compound & case & functional & remark & IAO-derived net atomic charge q(F) in the ground state [e] \\
\hline
HfO₂/SiO₂ on s-Si₀.₅Ge₀.₅(001) (pseudomorphic to Si) & added F atom (bonded to 1 Si at 1.60 Å; 0.9 Å into the amorphous SiO2 from the Si0.5Ge0.5/SiO2 interface at the channel's lower face) at a Si dangling bond (backed by one Ge, one O and one Si) with added F (charge 0; 0.2 Å into the amorphous SiO2 from the Si0.5Ge0.5/SiO2 interface at the channel's lower face) in a stack & HSE06 & one small model of the interface; the alloy is an ordered stand-in & -0.54 \\
non-crystalline HfO₂ layer over a non-crystalline InGa₃Zn₂O₈ underlayer & added F atom (bonded to 1 Zn at 2.09 Å and 2 Hf at 2.19 to 2.52 Å; 0.2 Å into the amorphous HfO2 from the interface) at an O vacancy with added 2 F (charge 0; 1.4 Å into the amorphous HfO2 from the interface) in a stack & HSE06 & one small model of the interface; includes a wider rearrangement of the stack & -0.61 \\
SiO₂ on InGaZnO₄ (both amorphous, model 2) & added F atom (bonded to 1 Si at 1.92 Å and 1 In at 2.19 Å with an angle of 100°; 1.4 Å into the amorphous SiO2 from the interface) at an O vacancy with added 2 F (charge 0; 1.8 Å into the amorphous SiO2 from the interface) in a stack & HSE06 & one small model of the interface & -0.53 \\
GeO2 on Ge(001) & added F atom (bonded to 1 Ge at 1.73 Å; 0.7 Å into the amorphous GeO2 from the interface) at a Ge dangling bond (backed by two Ge and one O) with added F (charge 0; 0.1 Å into the Ge from the interface) in a stack & HSE06 & one small model of the interface & -0.51 \\